DFT results

Cu2NiF6 (C2/c) was studied in r²SCAN+U shifted to the HSE06 gap, where its onset of direct absorption at 1 per μm equals 4.41 eV, its calculated onset above band gap equals 0.08 eV, its onset of direct absorption at 10 per μm equals 4.94 eV, its direct absorption at 589 nm equals 0.00 per μm and its efficiency of an ideal solar cell 0.5 μm thick by direct absorption equals 0.0 %.
Within r²SCAN shifted to the HSE06 gap, La2Cu(SeO3)4 (P2_1/c) is found to have an onset of direct absorption at 1 per μm of 4.16 eV, a calculated onset above band gap of 0.01 eV, an onset of direct absorption at 10 per μm of 6.19 eV, a direct absorption at 589 nm of 0.00 per μm and an efficiency of an ideal solar cell 0.5 μm thick by direct absorption of 0.0 %.
TiAs2O7 (P2_1/c) was studied in r²SCAN shifted to the HSE06 gap, where its onset of direct absorption at 1 per μm equals 4.96 eV, its calculated onset above band gap equals 0.19 eV, its onset of direct absorption at 10 per μm equals 5.23 eV, its direct absorption at 589 nm equals 0.00 per μm and its efficiency of an ideal solar cell 0.5 μm thick by direct absorption equals 0.0 %.
Within r²SCAN shifted to the HSE06 gap, MnGa2Se2S2 (C2) is found to have an onset of direct absorption at 1 per μm of 3.18 eV, a calculated onset above band gap of 0.06 eV, an onset of direct absorption at 10 per μm of 3.57 eV, a direct absorption at 589 nm of 0.00 per μm and an efficiency of an ideal solar cell 0.5 μm thick by direct absorption of 2.9 %.